Simulation summary

## isolated neutral Si–Co diatomic system, head-on impact, CM-frame energies, lowest electronic state obtained
scalar-relativistic Hartree-Fock results
remark: not checked against measurements
internuclear separation at closest approach for E = 1000 eV: 0.4544 Å
internuclear separation at closest approach for E = 3000 eV: 0.3006 Å

## polar orthorhombic Hf₀.₅Zr₀.₅O₂ with Si substituting for 6.25% of the cations, (111)-oriented film at -1% biaxial strain, single Hf₁₅Zr₁₅Si₂O₆₄ special quasirandom structure, lowest unconstrained polarization-switching path found for 32 formula units
GGA-PBEsol results
remark: not checked against measurements; the path passes a structure below both polar states
polarization reversal barrier: 7.6 meV per formula unit

## isolated neutral Y–Tl diatomic system, lowest electronic state identified
scalar-relativistic r²SCAN results
HOMO energy at 0.35 Å: -3.04 eV
HOMO energy at 0.4 Å: -2.44 eV
HOMO energy at 0.45 Å: -2.60 eV
HOMO energy at 0.5 Å: -3.06 eV
HOMO energy at 0.6 Å: -3.40 eV
HOMO energy at 0.7 Å: -3.64 eV

## the aqueous cleavage of the Si-N bond of Si(NH2)3-NHSi(NH2)3 (a cluster model of silicon nitride) by HF with H3O⁺, 3 further explicit waters, etchant at 1 mol/L, its parts already together, associative path
r²SCAN-D4/SMD//B3LYP-D4 results
remark: this method missed its lab check
free energy of adduct intermediate IM3 with respect to the isolated reactants at 25 °C: -104.9 kJ mol⁻¹
Gibbs free energy of the fourth transition state (H transfer) relative to the separated reactants at 25 °C: -106.6 kJ mol⁻¹
ΔG(INT4) vs. separated reactants (adduct, 25 °C): -129.8 kJ mol⁻¹
ΔG (separated reactants → TS5, H transfer, T = 25 °C): -131.9 kJ mol⁻¹
G(fifth intermediate, adduct) − G(separated reactants) at 25 °C: -167.7 kJ mol⁻¹
G(Int6, adduct) − G(separated reactants) at 25 °C: -136.6 kJ mol⁻¹

## amorphous InGaZnO4 of low density (4.75 g/cm³), In atom (bonded to 6 O; to 5 O without the defect; 3.37 Å from the defect) at interstitial H (charge -1; as a hydroxyl; nearest metals Ga at 2.4 Å, Ga at 2.5 Å, Zn at 2.5 Å, Zn at 3.2 Å and In at 3.4 Å)
LAK on r²SCAN geometries results
remark: such values missed their lab check, which had only other elements; a learned potential made the glass; metals trap two of the electrons, and in HSE06 such forms are almost never as stable as charge +1; includes a lasting rearrangement of the glass
¹¹⁵In quadrupole coupling C_Q (eQV_zz/h): 270 MHz

## gas-phase reaction TiCl3(OAc) → TiCl3 + OAc
PBE0-D3(BJ) results
shortest Ti–O bond distance to the departing ligand in the reactant: 2.000 Å
d_max(Ti-O) to the leaving ligand in the reactant: 2.093 Å
summed Wiberg-Mayer bond order to the departing ligand: 0.92
sum of Bader atomic charges over the leaving ligand in the reactant: -0.59 e
unrelaxed electronic dissociation energy: 435 kJ mol⁻¹

## gaseous Mo(CO)(PH3), name: carbonyl(phosphine)molybdenum
ωB97M-V//ωB97X-D3(BJ) results
remark: a ground state's spin is unsure; the neutral has a lower form
ground-state spin multiplicity (2S + 1): 3

## gas-phase dissociation Hf(MeCp)2Me(OMe)⁻ → Hf(MeCp)2Me + OCH3⁻
ωB97M-V//ωB97X-D3(BJ) results
remark: not checked against measurements; more diffuse functions might bind the anion more; the ion is at best metastable
dissociation energy at 0 K: 2.79 eV

## 6-atom Cu cluster on the bare GaAs(110) surface
r²SCAN+rVV10 results
remark: this method missed its lab check; reactions weren't searched for, so a lower one may exist
energy of the surface-bond-breaking configuration relative to the lowest-energy intact configuration: -0.20 eV

## TiCp2Me2 adsorbed on hydroxylated α-Al2O3(0001), with 15.3 bridging OH per nm², adsorbed without dissociation, 0.73/nm²
r²SCAN+rVV10 results
surface distortion energy: 0.02 eV
adsorbate contribution to the deformation energy: 0.02 eV
interaction energy between the deformed adsorbate and the deformed surface: -0.90 eV
E_ads,nl (nonlocal dispersion part of the adsorption energy): -0.51 eV

## RuO₃* → RuO₂* + O* on Ru(0001) precovered with 9.8 O/nm², slab area 1.02 × 10⁻¹⁴ cm² per cell
optB88-vdW//rev-vdW-DF2 results
remark: this method puts whole depositions too far uphill
surface reaction energy ΔE, each adsorbate in its own cell: -0.23 eV

## gas-phase dissociation Ga(NEt2)3 → Ga(NEt2)2 + NEt2
B2GP-PLYP-D3(BJ)//ωB97X-D3(BJ) results
remark: not checked against measurements
bond strength (BDE, 0 K): 3.23 eV